Computed values

## aqueous oxidation of the Si-Si bond of Si(OH)-Si under the dimer of a nine-atom cage cut from Si(100) and capped with H (a cluster model of silicon) by HO2⁻, with 3 extra water molecules treated explicitly, 1 mol L⁻¹ etchant, oxidation via a multistep mechanism
r2SCAN-D4/SMD//B3LYP-D4 results
remark: this method missed its lab check
complexation free energy at 25 °C (reactant complex minus separated reactants): -24.0 kJ/mol
relative Gibbs energy of TS1 (Si-O formation, 25 °C, separated reactants taken as zero): 10.4 kJ/mol
Gibbs free energy of the intermediate (adduct) relative to the separated reactants at 25 °C: -10.8 kJ/mol
free energy of the second transition state (Si–O bond forming, Si–Si and O–O bonds breaking, hydrogen transfer) with respect to the isolated reactants at 25 °C: -20.5 kJ/mol
Gibbs free energy of the product complex relative to the separated reactants at 25 °C: -511.4 kJ/mol

## acetic acid adsorbed on amorphous Al2O3 with 7.2 OH per nm², intact molecule, surface coverage 0.90 nm^-2
r2SCAN+rVV10 results
remark: one small patch, and a learned potential made the glass; the surface is metastable, as it has a lower form
surface deformation energy: 0.88 eV
adsorbate preparation energy: 0.46 eV
interaction energy of the deformed adsorbate and surface: -2.77 eV
non-local dispersion part of the adsorption energy: -0.22 eV